[HSE06 hybrid DFT] BeHg2ZnS4 (P3m1): theoretical lowest direct bandgap = 1.319 eV